Simulation summary

HSE06 run on La4RbS2Sb3 (R3m) finished: calculated Eg (direct) = 0.89 eV, calculated band gap with SOC = 0.00 eV
r²SCAN run on Ni3Pt (P63/mmc) finished: compression modulus = 204 GPa
r²SCAN run on Ir2BeSi (P21), interstitial H finished: interstitial hydrogen binding energy = -0.75 eV, ΔV_rel(H_i) = 3.8 Å3, net cell magnetic moment change ΔM for one added H atom = 0.00 μ_B
HSE06+D3 run on CdGa2SnAs4 (I-42m) finished: V/N = 24.5 Å³/atom